CH2CCHC on Rh(100) by optB88-vdW//rev-vdW-DF2 (remark: the same calculation in rev-vdW-DF2 missed its lab check) → formation energy ΔEf with respect to gaseous CH4 and H2 3.86 eV
SiH3SiH2 on ruthenium(0001) with a Me-amd precoverage of 3.1 per nm², 1.59 nm² cell, Me-amd: N,N'-dimethylacetamidinate by RPBE//rev-vdW-DF2 (remark: the same calculation in rev-vdW-DF2 missed its lab check on clean surfaces; an adsorbate has partly split) → formation energy ΔEf with respect to gaseous SiH4 and H2 -1.00 eV
SiH adsorbed on Pt(111) by rev-vdW-DF2 (remark: this method missed its lab check) → formation energy ΔEf with respect to gaseous SiH4 and H2 -2.29 eV
NH2 adsorbed on Mo(321) precovered with 7.2 Cl per nm², 1.11 nm² cell by rev-vdW-DF2 (remark: this method missed its lab check on clean surfaces) → formation energy ΔEf with respect to gaseous NH3 and H2 -1.28 eV, shift in adsorption energy vs. the clean surface (positive if weaker) 0.44 eV
COOH* on Ir(211) at an acac precoverage of 1.6 nm⁻², 1.82 nm² cell, acac: acetylacetonate by rev-vdW-DF2 (remark: this method missed its lab check on clean surfaces; the layer has a lower arrangement that the search missed; the search may have missed a lower arrangement of the layer) → formation energy taking H2O(g), CH4(g) and H2(g) as reference states 0.51 eV
RuHF4* on Al/Ru-terminated RuAl(110) by RPBE//rev-vdW-DF2 (remark: the same calculation in rev-vdW-DF2 missed its lab check) → energy of formation from Ru(s), HF(g) and H2(g) -0.02 eV
substitutional nitrogen (N_O) near the interface in an amorphous HfO2-on-InGa3Zn2O8 stack, both layers amorphous, 1.5 Å into the amorphous InGa3Zn2O8 from interface 1, at a site bonded to 2 Ga + 1 Hf, Fermi level at the VBM of amorphous InGa3Zn2O8, against N2 molecules and O2 molecules by HSE06 (remark: one site in one model; includes a wider rearrangement of the stack; not converged with the cell's size; not checked against measurements) → formation energy of the defect with charge q = +1 1.41 eV
interstitial H near the interface of SiO2 on Ge(001), 1.0 Å into the amorphous SiO2 from interface 2, bonded to 1 O at charge +1, bonded to 1 O at charge -1, Fermi level at the VBM of Ge, against H2 molecules by HISS (remark: one site in one model; includes a wider rearrangement of the stack; the H stays a proton, with its electrons on the stack's own atoms; not checked against measurements) → formation energy of the defect with charge q = -1 1.47 eV
Al(N(CH3)2)2 adsorbed on Al/Cu-terminated θ-CuAl2(101) by RPBE//rev-vdW-DF2 (remark: the same calculation in rev-vdW-DF2 missed its lab check) → formation energy (reference phases: Al(s), CH4(g), NH3(g), H2(g)) 3.92 eV
near-interfacial N-vacancy defect in a stack of hexagonal BN on single-layer WSe2, 1.9 Å into the h-BN from interface 1, at a site bonded to 3 B, Fermi level at the VBM of monolayer WSe2, against N2 molecules by HISS (remark: one site in one model; includes a wider rearrangement of the stack; not converged with the cell's size; not checked against measurements) → formation energy of the defect with charge q = +1 6.61 eV, formation energy of the defect with charge q = 0 8.52 eV
Ga_Si near the Si3N4/Al0.25Ga0.75N heterointerface on the polar faces, 1.9 Å into the amorphous Si3N4 from interface 1, the metal face, (0001), of Al0.25Ga0.75N against Si3N4, at a site bonded to 4 N, Fermi level at the VBM of Al0.25Ga0.75N, against α-Ga and Si by r2SCAN (remark: one site in one model; the defect moves or rebonds away from this site; not checked against measurements) → formation energy of the defect with charge q = 0 3.49 eV, formation energy of the defect with charge q = -1 4.23 eV
As vacancy in the interfacial region between HfO2 and the Ga-terminated GaAs(001) substrate, 1.8 Å into the GaAs from interface 1, the upper cation-terminated (001) face of GaAs against HfO2, at a site bonded to 4 Ga, Fermi level at the VBM of GaAs, against grey As by HSE06 (remark: one site in one model; the defect moves or rebonds away from this site; not checked against measurements) → formation energy of the defect with charge q = -4 8.30 eV
SiH3SiH2 adsorbed on Co/Si-terminated CoSi(100) precovered with 3.4 CO per nm², 1.17 nm² cell by rev-vdW-DF2 (remark: this method missed its lab check on clean surfaces) → formation energy ΔEf with respect to gaseous SiH4 and H2 -2.54 eV, shift in adsorption energy vs. the clean surface (positive if weaker) -0.11 eV
interstitial Si near the interface of HfO2/SiO2 on Si(001), 2.6 Å into the amorphous SiO2 from interface 1, the upper (001) face of Si against SiO2, bonded to 2 O at charge +2, bonded to 1 O + 2 Si at charge -2, Fermi level at the VBM of Si, against Si by HISS (remark: one site in one model; includes a wider rearrangement of the stack; the defect moves or rebonds away from this site; not checked against measurements) → formation energy of the defect with charge q = 0 2.19 eV, formation energy of the defect with charge q = -1 3.47 eV
C_i near the a-Al2O3/a-InGaZn4O7 interface, 1.3 Å into the amorphous Al2O3 from interface 2, bonded to 2 O + 1 Zn at charge +2, bonded to 1 Al + 1 In + 2 O at charge 0, Fermi level at the VBM of amorphous InGaZn4O7, against graphite by r2SCAN (remark: one site in one model; not converged with the cell's size; its depth differs with its charge; not checked against measurements) → formation energy of the defect with charge q = +2 0.24 eV
CH2 adsorbed on Si-terminated IrSi(011) (axes b < a < c) precovered with 8.9 CH3 per nm², 1.57 nm² cell by rev-vdW-DF2 (remark: this method missed its lab check on clean surfaces; the layer has a lower arrangement that the search missed) → formation energy ΔEf with respect to gaseous CH4 and H2 1.06 eV, shift in adsorption energy vs. the clean surface (positive if weaker) 0.35 eV
Co(CH3CH(CH3)NC(CH2)NCH(CH3)CH3)(iPr-amd) adsorbed on Co/Si-terminated CoSi2(110), iPr-amd: N,N'-diisopropylacetamidinate by optB88-vdW//rev-vdW-DF2 (remark: the same calculation in rev-vdW-DF2 missed its lab check) → formation energy (reference phases: Co(s), CH4(g), NH3(g), H2(g)) 12.09 eV
SiBrCl* on ScSi(010) (Sc/Si termination, cell with c < a < b) by rev-vdW-DF2 (remark: this method missed its lab check; some starts fell apart, so it may be short-lived) → formation energy w.r.t. HCl(g) + SiH4(g) + HBr(g) + H2(g) -3.53 eV
substitutional nitrogen (N_O) near the interface in an amorphous Al2O3-on-InGaZnO4 stack, both layers amorphous, 0.6 Å into the amorphous InGaZnO4 from interface 2, at a site bonded to 1 Al + 1 Ga + 1 In, Fermi level at the VBM of amorphous InGaZnO4, against N2 molecules and O2 molecules by HISS (remark: one site in one model; not converged with the cell's size; not checked against measurements) → formation energy of the defect with charge q = +1 2.37 eV
an O vacancy near the interface of orthorhombic HfO2(100) on amorphous SiO2, 0.7 Å into the orthorhombic HfO2 from interface 1, at a site bonded to 2 Hf, Fermi level at the VBM of orthorhombic HfO2, against O2 molecules by HSE06 (remark: one site in one model; not checked against measurements) → formation energy of the defect with charge q = +1 1.64 eV, formation energy of the defect with charge q = 0 6.53 eV
Al(CH3)Cl on the Al-terminated (110) surface of D0₂₃ ZrAl3 by optB88-vdW//rev-vdW-DF2 (remark: the same calculation in rev-vdW-DF2 missed its lab check) → formation energy (reference phases: Al(s), CH4(g), HCl(g), H2(g)) -1.77 eV
near-interfacial V_O in an amorphous ZrO2/SiO2 bilayer, both layers amorphous, z = 2.7 Å into a-SiO2 (z = 0 at interface 2), bonding neighbors: 2 Si, EF = 0 at the a-ZrO2 VBM, O2 molecules as chemical potential reference by HSE06 (remark: one site in one model; not checked against measurements) → formation energy of the defect with charge q = 0 5.73 eV
V_W near the a-HfO2/1L-WSe2 interface, 3.2 Å into the monolayer WSe2 from interface 1, at a site bonded to 6 Se, Fermi level at the VBM of monolayer WSe2, against bcc W by r2SCAN+rVV10 (remark: one site in one model; the carrier is trapped on other atoms nearby; not converged with the cell's size; a broken-symmetry spin state; not checked against measurements) → formation energy of the defect with charge q = -4 7.73 eV
atomic N adsorbed on Al/Co-terminated CoAl(110) precovered with 6.6 AlCl per nm², 0.91 nm² cell by RPBE//rev-vdW-DF2 (remark: the same calculation in rev-vdW-DF2 missed its lab check on clean surfaces) → formation energy ΔEf with respect to gaseous NH3 and H2 1.08 eV, shift in adsorption energy vs. the clean surface (positive if weaker) 0.46 eV